Computed values

Si-terminated hexagonal MoSi$_2$(10$\bar{1}$1) surface with a layer of adsorbed Mo atoms, cell cross-section 1.07 nm^2; rev-vdW-DF2 (remark: lies above a mixture of thinner and denser layers in rev-vdW-DF2); work function Φ at 16.9 nm⁻²: 4.28 eV; adsorbate Bader charge, averaged over the adlayer, at 16.9 adsorbates/nm²: 0.05 e; work function Φ at 17.8 nm⁻²: 4.30 eV; adsorbate Bader charge, averaged over the adlayer, at 17.8 adsorbates/nm²: 0.05 e
C$_2$H$_4$ on clean monoclinic ZrO$_2$($\bar{1}$11), molecular adsorption, coverage 0.75 nm⁻²; HSE06-D3//r²SCAN+rVV10; adsorption energy (negative if bound): -0.66 eV
PH3 adsorbed on bare Rh(111), coverage 1.01 per nm², reacted: split into PH (on Rh) and 2 × H (on Rh), 2 P-H bonds opened; rev-vdW-DF2 (remark: the same calculation in r2SCAN+rVV10 missed its lab check; other products may be lower); ΔE$_{ads}$, reactive, from the gas phase (exothermic < 0): -3.22 eV
one Rh atom on free-standing monolayer 1H-MoSe2 with one Se vacancy in the upper face, where it lands from above; r²SCAN+rVV10; atoms-in-molecules (AIM) charge on Rh: -0.19 e; atomic moment of rhodium by Hirshfeld analysis: 0.81 Bohr magnetons; total magnetisation: 1 Bohr magnetons; minimum Rh–Mo separation: 2.53 Å
bare Mo(110), C atom (in C6H14N; bonded to H, N and 2 C; one of 2 alike) of the adsorbed product of the step SiH3(NiPr2) → SiH3* + NiPr2*, coverage 0.89 per nm²; PBEsol ΔSCF on r²SCAN+rVV10 geometries (remark: not checked against measurements; the product may have lower forms); core-level C 1s binding-energy shift (relative to C bonded to H, N and 2 C in gaseous SiH3(NiPr2), after adding the adsorbate-free surface's work function): -1.10 eV
Ti on a Ni site at the Σ9 (221)[1$\bar{1}$0] symmetric tilt grain boundary of CsCl-structured NiAl, solute coverage of one atom per 0.74 nm²; DFT-r2SCAN (remark: not checked against measurements); solute segregation energy to the energetically preferred site from a substitutional site in bulk NiAl (negative if bound): -1.23 eV
antipolar o-ZrO$_2$ (Pbca) with 3.12% Sr cation substitution compensated by 1.56% vacancies on the O sublattice, ε$_{xx}$ = ε$_{yy}$ = 0% referred to the polar phase's (111) plane, this phase's own lowest-energy orientation, one SQS realization, Zr$_{31}$SrO$_{63}$; DFT-PBEsol (remark: not checked against measurements); energy relative to the polar orthorhombic Pca2_1 film: -9.8 meV per formula unit
clean RuAl(110), surface Ru atom (bonded to 6 Al and 4 Ru, and to O and C of the adsorbate; 0.1 Å above the adsorbate-free surface's top heavy atom; one of 2 alike) beside reacted tricarbonyl(2,3-dimethylbutadiene)ruthenium (split into C8H10O2Ru (on Al and Ru) and CO (on Ru)), θ = 1.00 nm⁻²; PBEsol ΔSCF on r²SCAN+rVV10 geometries (remark: its lab check passed, but had no case like this; other products may be lower); ΔE$_B$(Ru 3d5/2) relative to the substrate line: 0.20 eV
MoSe$_2$ (2H polytype, P63/mmc) containing 6.7×10²⁰ As atoms per cm³ on 2.08% of its Se lattice sites, layered bulk, neutral dopants in a periodic supercell, undoped r2SCAN+rVV10 lattice parameters, without SOC; TASK on r²SCAN+rVV10 geometries (remark: not checked against measurements); Fermi level penetration into the valence band (rigid bands of the pure host, same hole density): 0.305 eV; Fermi-level density of states N(E$_F$) for the same number of holes in rigid host bands: 3.7e+21 per eV per cm³
cation-terminated In$_{0.5}$Ga$_{0.5}$As(001)/Al$_2$O$_3$ heterostructure, As vacancy (charge +1; 4.8 Å into the In0.5Ga0.5As from the interface; nearest its centre are In at 2.1 Å, In at 2.2 Å and Ga at 3.0 Å) in a stack; PBEsol on HSE06 geometries (remark: atoms' shifts narrowly missed their lab check; one small model of the interface; the alloy is an ordered stand-in); defect-induced In 3d BE shift in the initial-state approximation (one atom, 2.1 Å from the defect center): 0.19 eV; defect-induced In 3d BE shift in the initial-state approximation (one atom, 2.2 Å from the defect center): 0.25 eV; defect-induced Ga 2p BE shift in the initial-state approximation (one atom, 3.0 Å from the defect center): 0.58 eV; defect-induced Ga 2p BE shift in the initial-state approximation (one atom, 3.1 Å from the defect center): 0.62 eV; initial-state As 3d BE shift due to the defect for the atom with the lower of 2 distinct values 3.9 Å from its center: 0.20 eV; defect-induced initial-state As 3d binding-energy shift for one atom 3.9 Å from the defect center (higher-valued of 2 site types at that distance): 0.28 eV
C$_5$H$_8$O$_2$(aq) ⇌ H⁺(aq) + C$_5$H$_7$O$_2$⁻(aq), ligand, in any protonation state: acetylacetonate; ωB97M-V/SMD//B3LYP-D4 with 12 explicit outer waters (remark: the method's mean absolute error on like measurements is 1.1 log units); acidity constant pK_a at 25 °C: 9.4; standard reaction free energy ΔG° at 25 °C: 53.5 kJ/mol
amorphous indium gallium oxide with an atomic In:Ga ratio of 1:1, Ga atom (neighbours O at 1.79, 1.84 and 1.85 Å; H at 1.60 Å; nearest metal Ga at 2.98 Å; 1.6 Å from the defect) at an O vacancy holding one H (charge +1; as H on metal; the missing O was bonded to 2 In and 1 Ga; nearest metals Ga at 1.7 Å, In at 2.1 Å, In at 2.8 Å, Ga at 3.1 Å and Ga at 3.2 Å); DFT-r2SCAN (remark: such values missed their lab check; a learned potential made the glass); ⁷¹Ga quadrupolar coupling constant C_Q: 7.0 MHz; η$_Q$: 0.50
amorphous Si$_3$N$_4$ with surface densities of 4.3 NH$_2$ and 4.3 NH per nm², benzotriazole adsorbed, surface cell area 1.16 nm², p = 10 Pa; transition-state theory on rev-vdW-DF2//r²SCAN+rVV10 (remark: not checked against measurements; one patch of a glass that a learned potential made; the slab has a lower form); base-10 logarithm of the equilibrium fractional coverage of the intact adsorbate at 250 °C, without reactions: -3.9
Ag (space group Fm-3m), free-standing 3.08 nm thick (100) film, 15 atomic layers, 300 K, current along [011], by projection on atomic spheres; DFT-r2SCAN; proportion of conductance from surface states in the ballistic limit (weight within 5 Å of the surface exceeding 75%): 0.0 %
a bilayer of H-WSTe (S-W-Te from the bottom) on MoSe2 in AbA BcB stacking, sites lettered from the bottom, anions in capitals, strained to a common lattice; rev-vdW-DF2 (remark: not checked against measurements); potential step (top vacuum minus bottom vacuum): 1297.5 mV; rigid-layer shear mode frequency: 17.9 cm^-1; interlayer breathing frequency ω$_{LB}$ in the rigid-layer model: 28.8 cm^-1
an isolated pair of neutral Cu atoms, lowest electronic state found, relative to the separate atoms; scalar-relativistic r²SCAN (remark: not checked against measurements); interaction energy ΔE$_{int}$ at 1.2 Å: 31.92 eV; interaction energy ΔE$_{int}$ at 1.3 Å: 18.85 eV; interaction energy ΔE$_{int}$ at 1.4 Å: 10.66 eV; interaction energy ΔE$_{int}$ at 1.5 Å: 5.521 eV; interaction energy ΔE$_{int}$ at 1.6 Å: 2.298 eV; interaction energy ΔE$_{int}$ at 1.8 Å: -0.926 eV
non-crystalline SiO$_2$ bearing 4.1 fluorine atoms per nm², etch step (*O)2SiF2 + CHF3(g) → (*O)SiF3 + *OCHF2 (CHF3 breaking the Si-O back bond), Si site, starting coordination 2 F (1.56, 1.58 Å) + 2 O (1.60, 1.61 Å), rupture of the 1.61 Å bond, lateral cell area 1.45 nm²; r²SCAN+rVV10 (remark: one patch of a glass that a learned potential made; one site of one small amorphous model; the surface is metastable, as it has a lower form); zero-point contribution to the activation barrier measured from the adsorbed reactant: -0.03 eV; change in zero-point energy from the separated reactants to the transition state: -0.02 eV; ΔE$_{ZPE}$ of adsorption into the pre-reaction state: 0.01 eV; ΔZPE_rxn (separated reactants → product): 0.03 eV
polar orthorhombic HfO$_2$ (space group Pca2_1) with 6.25% of the cations replaced by Sc and 6.25% by Ta, zero external stress, one Hf$_{28}$Sc$_2$Ta$_2$O$_{64}$ SQS supercell, one domain, index 1 for the long axis and 3 for the polar axis, pointing along P relative to fluorite; DFT-r2SCAN (remark: not checked against measurements); elastic stiffness coefficient c44 (Voigt notation): 95 GPa; elastic stiffness coefficient c55 (Voigt notation): 91 GPa; elastic stiffness coefficient c66 (Voigt notation): 134 GPa
ZnF$_2$ surface with (110) orientation, reaction Zn(py)* + 2 F* → Zn vacancy + ZnF2(py)(g) (py = pyridine) at a top Zn atom (originally bonded to 5 F), 1.65 nm^2 surface supercell; HSE06-D3(BJ)//r²SCAN+rVV10 (remark: not checked against measurements); ΔE$_{des}$ of the etch product: 4.09 eV
splitting of CH$_2$CH* into CH$_2$* + CH* on the mixed aluminum/rhodium-terminated RhAl(110) surface; optB88-vdW//rev-vdW-DF2 (remark: not checked against measurements); reaction energy with each species adsorbed separately: 0.99 eV
metathesis reaction TiBr$_4$ + AlH$_3$ → TiHBr$_3$ + AlH$_2$Br in the gas phase; collision-limit rate theory on ωB97M-V//ωB97X-D3(BJ) (remark: not checked against measurements; no saddle was found, and the real rate may be far lower); log10 k$_∞$ at 100 °C (upper limit, k$_∞$ in cm³ molecule⁻¹ s⁻¹): -9.4; log10 k$_∞$ at 200 °C (upper limit, k$_∞$ in cm³ molecule⁻¹ s⁻¹): -9.3; log10 k$_∞$ at 300 °C (upper limit, k$_∞$ in cm³ molecule⁻¹ s⁻¹): -9.3; log10 k$_∞$ at 400 °C (upper limit, k$_∞$ in cm³ molecule⁻¹ s⁻¹): -9.3
molybdenum monophosphide (space group P$\bar{6}$m2), free-standing (0001) nanofilm (thickness 3.98 nm), 25 atomic layers thick, Mo-terminated top and bottom, current in the [11$\bar{2}$0] direction at 300 K; DFT-r2SCAN (remark: not checked against measurements); ballistic conductance divided by width (G$_b$/W): 28.9 G₀/nm; ballistic Landauer conductance per cross-sectional area G/A: 0.564 ×10¹⁵ S/m²; ratio of ballistic conductance per cross-sectional area to that of the bulk: 0.941; σ/σ$_{bulk}$ (same constant τ): 0.732
CuO(hfac)* → CuO* + hfac* on the Cu(111) surface, hfac: hexafluoroacetylacetonate; rev-vdW-DF2 (remark: this method missed its lab check); reaction barrier measured from the adsorbed reactant: 0.94 eV
CHCHCCCHC* dissociation into CHCHC* and CCHC* on Ir(211); optB88-vdW//rev-vdW-DF2 (remark: not checked against measurements); reaction energy with each species adsorbed separately: -0.38 eV
wurtzite GaN with Be on 16.7% of the cation sites and Zr on 16.7% of the cation sites, stress-free, one quasi-random Ga32Be8Zr8N48 cell; DFT-HSE06 (remark: not checked against measurements); cell length a: 3.214 Å; unit-cell parameter c: 5.076 Å
bismuth atom replacing sulfur in a free-standing 1T-SnS$_2$ monolayer; rev-vdW-DF2 (remark: a further charge may be stable); favored charge state with the Fermi energy at the gap centre: 1 e
Ta(C2H5)Br4 adsorbed on Al-terminated Al3Ta(110); rev-vdW-DF2 (remark: this method missed its lab check); E$_{form}$ using solid Ta and HBr, CH$_4$ and H$_2$ gases as references: -3.71 eV
reaction Co(EtCp)* + O* → Co(cyclo[C(CHCH3)CHCHCHCH])* + OH* on Co(0001); harmonic transition-state theory on RPBE//rev-vdW-DF2; log10 k$_{fwd}$ (s⁻¹ per site, unit coverages) at 200 °C: 1.2; log10 k$_{fwd}$ (s⁻¹ per site, unit coverages) at 300 °C: 3.3; log10 k$_{fwd}$ (s⁻¹ per site, unit coverages) at 400 °C: 4.9; log10 of the backward rate constant in site⁻¹ s⁻¹ at 300 °C and unit coverages: 13.1
elementary step cyclo[CCCH$_2$CH$_2$CHCHCH$_2$CH$_2$]* → cyclo[CCCH$_2$CH$_2$CHCHCH$_2$CH]* + H* on the Ru(0001) surface; harmonic transition-state theory on RPBE//rev-vdW-DF2; base-10 logarithm of the forward reaction rate constant in s⁻¹ at 200 °C: 9.1; base-10 logarithm of the forward reaction rate constant in s⁻¹ at 300 °C: 9.8; base-10 logarithm of the forward reaction rate constant in s⁻¹ at 400 °C: 10.3; log10 of the backward rate constant in site⁻¹ s⁻¹ at 300 °C and unit coverages: 7.5
Si vacancy near the interface of SiO2 on Si(001) under 1.5% biaxial tension, on the Si side, 2.1 Å from interface 1, site with 4 Si nearest neighbors, Fermi level at the Si valence band maximum, Si reservoir; DFT-r2SCAN (remark: one site in one model; the defect moves or rebonds away from this site; includes a wider rearrangement of the stack; not checked against measurements); defect formation energy E$_f$ for q = +2: 2.33 eV; defect formation energy E$_f$ for q = +1: 2.24 eV; defect formation energy E$_f$ for q = 0: 2.08 eV
Mo$_3$Al (space group Pm$\bar{3}$n), aluminum-site magnesium; PBEsol + defect scattering theory (remark: not checked against measurements); residual resistivity per atomic percent in the dilute limit: 0.828 μΩ cm per at.%
solid Dy(iPr-guan)3, molecular crystal, space group P-1, 2 formula units per primitive cell; r²SCAN+rVV10//rev-vdW-DF2 (remark: the same calculation in rev-vdW-DF2 missed its lab check on differences between like compounds; melting and decomposition are ignored); vapour pressure at 25 °C expressed as log₁₀(p/Pa): -8.8; vapour pressure at 150 °C expressed as log₁₀(p/Pa): -0.7; vapour pressure at 200 °C expressed as log₁₀(p/Pa): 1.3; vapour pressure at 250 °C expressed as log₁₀(p/Pa): 2.9; T$_{sub}$ at a vapor pressure of 1 Torr: 498 K